First-principles data

Q: What does r²SCANh give for CuTa3O8 (space group Pmma)?
A: The calculated bandgap energy is 2.08 eV.

Q: What does r²SCAN+rVV10 give for BeGaAsTe (space group Pna21)?
A: The calculated bandgap energy is 1.43 eV.

Task: estimate the DFT-HSE06 result for (ClF$_2$)(PF$_6$) (space group C2/c).
Answer: calculated bandgap energy 5.70 eV

Q: What does GW (G0W0@r²SCAN) give for MgP$_2$ (space group Pna2$_1$)?
A: The calculated bandgap energy is 2.30 eV.

Task: estimate the evGW0 result for ScAsSe2S (space group P21/m).
Answer: calculated bandgap energy 2.00 eV

Task: estimate the DFT-HSE06 result for Y$_{16}$O$_{21}$N$_2$ (space group P1).
Answer: calculated bandgap energy 3.16 eV

Q: What does DFT-HSE06 give for BPH$_4$ (space group Pmn2$_1$)?
A: The calculated bandgap energy is 5.82 eV.

Task: estimate the r²SCAN+rVV10 result for ScSbO$_3$ (space group R$\bar{3}$).
Answer: calculated bandgap energy 3.21 eV